DFT results

lone Cu adatom at a square-microfaceted A step on Ir(111) by GGA-PBEsol (remark: the same calculation in r2SCAN+rVV10 missed its lab check on barriers) -> upper-terrace diffusion barrier (hopping) 0.166 eV, edge-diffusion activation barrier at the lower step edge (hop mechanism) 0.678 eV, step-descent barrier by hopping, from the upper step edge 0.219 eV, saddle-point energy for hopping down the step relative to the terrace-diffusion saddle point 0.045 eV
isolated Mo(ads) at step B (triangular microfacet) of Al(111) by GGA-PBEsol (remark: the same calculation in r2SCAN+rVV10 missed its lab check on barriers; the adatom is metastable, as it's lower once it enters or rearranges the surface; it may sink or react before it hops; functionals disagree on its spin) -> upper-terrace diffusion barrier (hopping) 0.244 eV, edge-diffusion activation barrier at the lower step edge (hop mechanism) 0.248 eV
one adsorbed Mo atom at a step along the close-packed direction of Mo(110) with an alternating Mo–Al edge by RPBE (remark: the same calculation in r2SCAN+rVV10 missed its lab check on barriers; the adatom is metastable, as it's lower once it enters or rearranges the surface; the added element's arrangement is assumed) -> upper-terrace diffusion barrier (hopping) 0.580 eV, edge-diffusion activation barrier at the lower step edge (hop mechanism) 0.673 eV, step-descent barrier by hopping, from the upper step edge 1.943 eV, saddle-point energy for hopping down the step relative to the terrace-diffusion saddle point 1.734 eV, interlayer diffusion barrier by the exchange (push-out) mechanism, from the upper step edge 0.655 eV, ES barrier for descent by exchange, E_saddle(step) − E_saddle(terrace) 0.446 eV
a single Cu adatom at an A step (with a square microfacet), with Mg in every second site of its edge, of Cu(111) by RPBE (remark: the same calculation in r2SCAN+rVV10 missed its lab check on barriers; the adatom is metastable, as it's lower once it enters or rearranges the surface; the added element's arrangement is assumed) -> upper-terrace diffusion barrier (hopping) 0.085 eV, edge-diffusion activation barrier at the lower step edge (hop mechanism) 0.314 eV, step-descent barrier by hopping, from the upper step edge 0.474 eV, saddle-point energy for hopping down the step relative to the terrace-diffusion saddle point 0.223 eV, interlayer diffusion barrier by the exchange (push-out) mechanism, from the upper step edge 0.215 eV, ES barrier for descent by exchange, E_saddle(step) − E_saddle(terrace) -0.037 eV
lone Ni adatom at a square-microfaceted A step on Co(0001) by RPBE (remark: the same calculation in r2SCAN+rVV10 missed its lab check on barriers) -> upper-terrace diffusion barrier (hopping) 0.149 eV, edge-diffusion activation barrier at the lower step edge (hop mechanism) 0.439 eV, step-descent barrier by hopping, from the upper step edge 0.616 eV, saddle-point energy for hopping down the step relative to the terrace-diffusion saddle point 0.448 eV, interlayer diffusion barrier by the exchange (push-out) mechanism, from the upper step edge 0.433 eV, ES barrier for descent by exchange, E_saddle(step) − E_saddle(terrace) 0.265 eV
single Rh adatom at an Zn-substituted B-type step of Rh(111), with every second edge atom replaced by Zn by RPBE (remark: the same calculation in r2SCAN+rVV10 missed its lab check on barriers; the adatom is metastable, as it's lower once it enters or rearranges the surface; the added element's arrangement is assumed) -> upper-terrace diffusion barrier (hopping) 0.179 eV, edge-diffusion activation barrier at the lower step edge (hop mechanism) 0.538 eV, step-descent barrier by hopping, from the upper step edge 0.815 eV, saddle-point energy for hopping down the step relative to the terrace-diffusion saddle point 0.616 eV, interlayer diffusion barrier by the exchange (push-out) mechanism, from the upper step edge 0.286 eV, ES barrier for descent by exchange, E_saddle(step) − E_saddle(terrace) 0.088 eV
single Ru adatom at an A step (square microfacet) of Ru(0001) whose edge carries Cu in every third site by RPBE (remark: the same calculation in r2SCAN+rVV10 missed its lab check on barriers; the added element's arrangement is assumed) -> upper-terrace diffusion barrier (hopping) 0.822 eV, edge-diffusion activation barrier at the lower step edge (hop mechanism) 1.447 eV, step-descent barrier by hopping, from the upper step edge 0.888 eV, saddle-point energy for hopping down the step relative to the terrace-diffusion saddle point 0.418 eV, interlayer diffusion barrier by the exchange (push-out) mechanism, from the upper step edge 0.477 eV, ES barrier for descent by exchange, E_saddle(step) − E_saddle(terrace) 0.007 eV
one adsorbed Pt atom at an A-type step (square, {100}-like step face) on Pt(111) by r²SCAN+rVV10 (remark: this method missed its lab check on barriers; the slab's magnetism may be an artefact) -> upper-terrace diffusion barrier (hopping) 0.319 eV, edge-diffusion activation barrier at the lower step edge (hop mechanism) 0.870 eV, step-descent barrier by hopping, from the upper step edge 0.495 eV, saddle-point energy for hopping down the step relative to the terrace-diffusion saddle point -0.083 eV, interlayer diffusion barrier by the exchange (push-out) mechanism, from the upper step edge 0.381 eV, ES barrier for descent by exchange, E_saddle(step) − E_saddle(terrace) -0.197 eV
single W adatom at a step along the close-packed direction of W(110) by r²SCAN+rVV10 (remark: this method missed its lab check on barriers; the slab's magnetism may be an artefact) -> upper-terrace diffusion barrier (hopping) 0.984 eV, edge-diffusion activation barrier at the lower step edge (hop mechanism) 0.922 eV, step-descent barrier by hopping, from the upper step edge 2.292 eV, saddle-point energy for hopping down the step relative to the terrace-diffusion saddle point 1.813 eV, interlayer diffusion barrier by the exchange (push-out) mechanism, from the upper step edge 1.321 eV, ES barrier for descent by exchange, E_saddle(step) − E_saddle(terrace) 0.842 eV